Calculated properties

SnGe3 (P63mc), -0.5% biaxial strain in the (0001) plane by r2SCAN → energy relative to the unstrained cell 0.528 meV/atom, mean in-plane stress, positive in tension -0.709 GPa
C (Fd$\bar{3}$m), +3.6% shear, axes [110] and [001] by PET-OMat-S (machine-learned potential) → energy relative to the unstrained cell 12.68 meV/atom, shear stress 19.80 GPa
ordered Si$_{0.5}$Sn$_{0.5}$ (P3m1), under biaxial strain of +1.5% in the (0001) plane by GFN1-xTB (tight binding) → energy relative to the unstrained cell 2.619 meV/atom, mean in-plane stress, positive in tension 1.121 GPa
PtCuSn2 (Pnnm), -1.5% biaxial strain in the (001) plane by PET-OMAD-S (machine-learned potential) → energy relative to the unstrained cell 4.347 meV/atom, mean in-plane stress, positive in tension -2.501 GPa
In$_{2}$GaAlS$_{5}$O (Cm), -3.6% strain along [010], no Poisson relaxation by r2SCAN → energy relative to the unstrained cell 12.71 meV/atom, uniaxial stress, positive in tension -5.941 GPa
Y3TlZnP4 (P-43m), +1.6% biaxial strain in the (001) plane by PET-OMAD-S (machine-learned potential) → energy relative to the unstrained cell 2.933 meV/atom, mean in-plane stress, positive in tension 1.004 GPa
Zr2WSiO8 (R3m), +2.25% uniaxial strain along [0001] by r2SCAN → energy relative to the unstrained cell 2.765 meV/atom, uniaxial stress, positive in tension 1.621 GPa
Sr$_{2}$ZrSnO$_{6}$ (P4/m), under biaxial strain of +0.5% in the (110) plane by PET-OMat-S (machine-learned potential) → energy relative to the unstrained cell 0.681 meV/atom, mean in-plane stress, positive in tension 1.555 GPa
ordered InP$_{0.2}$As$_{0.8}$ (Cm), under biaxial strain of -3% in the (001) plane by AM05 → energy relative to the unstrained cell 15.26 meV/atom, mean in-plane stress, positive in tension -2.998 GPa
Hf$_{2}$Ti$_{2}$VN$_{5}$ (C2/m), under biaxial strain of +2% in the (001) plane by MACE-MPA-0 (machine-learned potential) → energy relative to the unstrained cell 11.69 meV/atom, mean in-plane stress, positive in tension 8.722 GPa
ordered CuIn$_{0.5}$Al$_{1.5}$ (Fmm2), +1.5% shear, axes [001] and [010] by PET-OMat-S (machine-learned potential) → energy relative to the unstrained cell 0.215 meV/atom, shear stress 0.311 GPa
WC (P6$_{3}$mc), (0001)-plane biaxial strain: +2%, cell clamped out of plane by r2SCAN (remark: doubtful) → energy relative to the unstrained cell 14.95 meV/atom